Calculated properties

At the r2SCAN on HSE06 geometries level, the Fe–C complex (Fe_{Ga}–C_{O}) in β-gallium oxide [C2/m] (charge +3, spin 2, on the Ga site with 6 O at a mean 2.00 Å and the O site with 3 Ga at a mean 1.87 Å, about Cs symmetry, nucleus: O with 3 Ga at 1.87 to 2.09 Å and 1 Fe at 2.15 Å, 2.15 Å from the atom with the most spin) (remark: in a test radical the isotropic part was over 25% off the all-electron value) shows an isotropic ¹⁷O hyperfine constant A_iso of -12.5 MHz and an electron–nuclear dipolar coupling constant T for ¹⁷O (A∥ = A_iso + 2T) of -3.00 MHz.
According to r2SCAN ΔSCF on r2SCAN+rVV10 geometries, a Hf atom (bonded to 3 N, H and C, and to 3 Rh of the surface) of intact adsorbed HfCp(NMe2)3 on clean (111) surface of rhodium (adsorption density 1.01 nm⁻²) (remark: not checked against measurements; partly dissociated, with a bond stretched by over 18%; less sure for a transition metal in a compound) has a core-level Hf 4f7/2 binding-energy shift (relative to Hf bonded to 3 N and 5 C in gaseous HfCp(NMe2)3, after adding the adsorbate-free surface's work function) of 0.04 eV, an initial-state part of the Hf 4f7/2 shift (relative to Hf bonded to 3 N and 5 C in gaseous HfCp(NMe2)3, after adding the adsorbate-free surface's work function) of 2.22 eV and a final-state (screening) part of the Hf 4f7/2 shift (relative to Hf bonded to 3 N and 5 C in gaseous HfCp(NMe2)3, after adding the adsorbate-free surface's work function) of -2.18 eV.
At the HSE06 hybrid DFT level, the Cl–Al complex (Cl_{O}–Al_{Zr}) in monoclinic zirconia (charge +1, spin 1/2, on the O site with 3 Zr at a mean 2.09 Å, about C1 symmetry, nucleus: Zr with 7 O at 2.01 to 2.41 Å, 2.17 Å from the atom with the most spin) (remark: this charge is never the stable one; the isotropic part lacks core polarization) shows an anisotropic component (A∥ − A_iso)/2 of the ⁹¹Zr hyperfine tensor of -0.44 MHz.
At the rev-vdW-DF2 level, the reaction MoHCp(CO)3* → MoH(cyclo[CCHCHCHCH])(CO)3* + H* on Mo(110) precovered with 11.4 H per nm² (surface cell area 1.75 nm²) (remark: the barrier may be far too high, as the path may not begin at the reactant's lowest pose) shows a length of the breaking C-H bond in the transition state of 1.58 angstrom, a modulus of the imaginary harmonic frequency of the transition structure on a rigid slab of 901 cm-1, a net Bader charge of the adsorbate at the transition state of -2.55 e and a ZPVE correction to the forward barrier height of -0.11 eV.
At the DFT (PBEsol) level, interfacial diffusion of O at the Mo(110)/TiN(111) coincidence interface with N-terminated TiN (periodic interface cell with 14:13 surface cells, 0.8° between the lattices, TiN strain 0.2% × -2.7%) (remark: the same calculation in r2SCAN missed its lab check; an idealized interface) shows an oxygen interstitial migration energy in the [-111] direction of 1.70 eV and an oxygen interstitial migration energy in the [1-12] direction of 1.70 eV.
According to r2SCAN meta-GGA, an In atom (bonded to 5 O; to 6 O without the defect; 2.62 Å from the defect) at an O vacancy holding two H (charge +2; as one H on metal and a hydroxyl; the missing O was bonded to 4 In; nearest metals In at 1.9 Å, In at 2.0 Å, In at 2.4 Å, In at 2.6 Å and In at 3.3 Å) in amorphous In-Zn-O with In:Zn = 2:1 (remark: not checked against measurements; a learned potential made the glass; includes a lasting rearrangement of the glass; without the cell's charged background, about 0.2 eV higher per unit of positive charge; with the core hole its sign may differ) has an initial-state contribution to the In 1s binding energy shift from the average over In atoms in the defect-free film of -0.31 eV and an initial-state In 1s core-level binding energy shift relative to the same atom in the defect-free structure of 0.14 eV.
According to PBE0-D3(BJ)//ωB97X-D3(BJ), gaseous Ni(OH)(dmap) (name: (1-dimethylamino-2-propoxo)(hydroxo)nickel) (remark: the singlet is spin-contaminated, so the true gap may differ much) has an electronic energy of the singlet state with respect to the triplet state of 0.53 eV.
At the HSE06 on r2SCAN geometries level, an In atom (bonded to 6 O; 3.64 Å from the defect) at an O vacancy holding two H (charge +2; as one H on metal and a hydroxyl; the missing O was bonded to 2 In and 1 Ga; nearest metals Ga at 1.7 Å, In at 2.3 Å, In at 2.9 Å, In at 3.3 Å and Zn at 3.4 Å) in a-In–Ga–Zn–O with cation ratio In:Ga:Zn = 3:1:1 (remark: such values missed their lab check, which had only other elements; a learned potential made the glass; includes a lasting rearrangement of the glass) shows a ¹¹⁵In quadrupole coupling C_Q (eQV_zz/h) of 87 MHz.
According to rev-vdW-DF2, the band of the O-H stretch of hydrogen-bonded OH bonded to Si (the highest in wavenumber of 3 such; one mode per cell) at the reacting site after the step O-H* + SiMe3(NC4H8) → O-SiMe2(NC4H8)* + CH4 on amorphous SiO2 with 4.1 OH/nm² (cell area 1.5 nm²) (remark: such values missed their lab check in r2SCAN+rVV10; one small patch, and a learned potential made the glass; the product may have lower forms) has a harmonic vibrational frequency of 3249 cm-1.
At the HSE06-D3(BJ)//r2SCAN+rVV10 level, the reaction La(dmae)2* + F* → La vacancy + LaF(dmae)2(g) (dmae = 2-dimethylaminoethoxide) at a top La atom (originally bonded to 9 F) on LaF3(0001) (1.33 nm² cell) (remark: not checked against measurements; a state may be metastable; crowded by its periodic images) shows a desorption energy (E_des) of the etch product of 6.55 eV.
At the ωB97M-V//ωB97X-D3(BJ) level, an intermediate of the gas-phase ligand exchange Rh(acac)(cod) + SiCl4 → Rh(cod)Cl + SiCl3OC(CH3)(CHC(CH3)(O)) (singlet, with both the old and the new bonds; acac: acetylacetonate, cod: 1,5-cyclooctadiene) (remark: not checked against measurements) shows an enthalpy change from the free reactants at 298 K of 15.2 kJ/mol.
At the HSE06 hybrid DFT level, the Zn–C complex (Zn_{Al}–C_{Al}) in sapphire (alumina) (charge +2, spin 1, about C1 symmetry, nucleus: Al with 6 O at 1.79 to 2.00 Å, 3.32 Å from the atom with the most spin) (remark: the isotropic part lacks core polarization) shows an aluminum-27 A-tensor principal value closest to zero of -12.8 MHz, an intermediate-magnitude principal value of the ²⁷Al hyperfine tensor of -14.5 MHz and an aluminum-27 A-tensor principal value with the largest magnitude of -15.0 MHz.
According to r2SCAN+rVV10, In/F co-doped BaTiO3 perovskite (1 In replacing Ti and 1 F replacing O per 8 f.u.) (lowest in energy of the arrangements tried, cell shape and volume relaxed, space group P1) (remark: not checked against measurements) has a largest oxygen shift from the ideal position of 0.17 angstrom and a largest fluorine shift from the ideal position of 0.04 angstrom.
At the HSE06-D3(BJ)//r2SCAN+rVV10 level, the reaction H(g) + F* → HF(g) (abstraction by a radical) at a surface Si atom at a step's edge on otherwise H-terminated 4H-SiC(000-1) with bilayer steps (neighbouring Si capped by H, 2.62 nm² simulation cell) (remark: not checked against measurements) shows an energy of adsorption before reaction, with negative values for bound states of -0.04 eV, a reaction energy ΔE, separated reactants → adsorbed products (before desorption) of 0.28 eV and a desorption energy of the gas-phase product of 0.40 eV.
At the transition-state theory on rev-vdW-DF2 on r2SCAN+rVV10 geometries level, one Ne atom on a free-standing trigonal prismatic (1H) WSe2 monolayer with one top-plane Se atom removed (remark: not checked against measurements; bonds of the sheet break open; new bonds form within the sheet; rough, by a factor of ten or more; no tunnelling) shows a common logarithm of the passage rate in s⁻¹ through one opening from gas at 1 bar and 25 °C of -111.3 and a common logarithm of the passage rate in s⁻¹ through one opening from gas at 1 bar and 400 °C of -45.8.
At the DFT (PBEsol) level, a single Re adatom on Si(111), with one F on each top Si atom (remark: the same calculation in r2SCAN+rVV10 missed its lab check on metal adatoms; the adatom is metastable, as it's lower once it enters or rearranges the surface; an idealized termination) shows an atomic adsorption energy with respect to the isolated atom (negative means binding) of -5.041 eV.
At the r2SCAN+rVV10 level, a shorted capacitor of polar (Pca21) Hf0.5Zr0.5O2 (001) between Ta-ended TaN(111) electrodes (8 cation planes thick, ordered alloy, rock-salt TaN strained to fit the film, abrupt single-domain model, polarization counted from cubic fluorite, with 1/2 O added for each outermost cation at its top interface, polarized away from the top interface, planes counted from the interface that the polarization points away from) (remark: not checked against measurements; an electrode reconstructed) shows a Bader charge averaged over the cations in cation plane 7 of 2.66 e and a Bader charge averaged over the cations in cation plane 8 of 2.14 e.
At the PW6B95-D3(BJ)//ωB97X-D3(BJ) level, the pre-reaction complex of the gas-phase protolysis Nb(NH2)3Cl2 + NH3 → Nb(NH2)4Cl + HCl (spin-zero state) (remark: not checked against measurements) shows an enthalpy change from the free reactants at 298 K of -79.2 kJ/mol.
At the HISS level, F_O in amorphous In-Ga-Zn-O (In:Ga:Zn = 2:3:1) (at an O site with original Ga–O bonds of 1.95 and 2.12 Å and In–O bonds of 2.13 and 2.30 Å) (remark: a learned potential made the glass; not checked against measurements; one site in one model) shows a Fermi level, counted upwards from the conduction band minimum, at which the ion takes two electrons and parts into a neutral O vacancy and a distant ion (charge +1) of 0.49 eV.
According to r2SCAN meta-GGA, Ge on Ga's site with added H near the interface of Al2O3 on GaN(0001) (3.5 Å inside GaN from interface 1, Al2O3/GaN on the (0001) Ga face) (remark: one site in one model; the passivant doesn't stay bonded at the defect; its depth differs with its charge; the same calculation in HSE06 missed its lab check) has an E(+2/0) − EV, with EV of GaN of 2.33 eV.
At the HISS level, C on O's site with added H near the interface of amorphous SiO2 on amorphous InGaZnO4 (6.7 Å into the amorphous InGaZnO4 from interface 2) (remark: one site in one model; includes a wider rearrangement of the stack; an unsure charge correction; the passivant doesn't stay bonded at the defect; not checked against measurements) shows a binding energy Eb referenced to an isolated H atom, positive for a bound state, with the defect charge unchanged at +5 of 4.69 eV.
According to DFT (PBEsol), Ce-substituted rutile TiO2 (1 Ce_Ti per 16-f.u. cell) (stress-free, space group Cm, the ideal rutile cell's axes a ≤ b, single domain at 0 K and fixed strain) (remark: the same calculation in r2SCAN+rVV10 missed its lab check; the rutile cell can't hold a distortion that may lower it; functionals disagree on how polar it is; the cell is polar, so this may be a frozen ferroelectric's response; its symmetry isn't settled; undoped rutile TiO2 comes out much too soft) has a differential permittivity along b averaged over fields from −1 to +1 MV/cm of 363, an electric-field-induced polarisation at 1 MV/cm along the stiffer of +b and −b of 31.83 μC cm⁻², a stored energy density ∫E dP from 0 to 1 MV/cm along b, on the stiffer side of the P–E curve of 8.59 J/cm³, a field-induced polarization at 1 MV/cm along b in the softer sense of 32.27 μC cm⁻² and a Wst (1 MV/cm, E ∥ b, softer sense) of 8.76 J/cm³.
At the r2SCAN+rVV10 level, initially bare CoSi2(111), ending in a Si-Co-Si trilayer, after adsorbing 0.9 Cl per nm² (1.10 nm² cell) (remark: from a provisional projection) shows a pre-modification mean ICOHP of the back bonds to Co that survive, at surface Si that becomes bonded to 1 added Cl of -2.43 eV and a post-modification mean ICOHP of surviving back bonds to Co at surface Si bonded to 1 added Cl of -2.22 eV.
At the r2SCAN+rVV10 level, a surface Hf atom (bonded to 3 O and 4 F, and to S of the adsorbate; 2.1 Å below the adsorbate-free surface's top heavy atom) beside intact adsorbed BuSH on F-terminated m-HfO2(-111) (18.3 F nm⁻²) (adsorption density 0.76 nm⁻²) (remark: the surface is metastable, as it has a lower form; a bond of the surface opens) shows a shortest Hf-O bond distance of 1.95 angstrom, a maximum bond distance r_max(Hf–O) of 2.28 angstrom, a shortest Hf-F bond distance of 2.05 angstrom, a maximum bond distance r_max(Hf–F) of 2.37 angstrom and a Hf–S bond length to the adsorbate of 2.90 angstrom.